First-principles data

rock-salt cerium monosulfide by LDA → average Fermi velocity 1.424 10⁵ m/s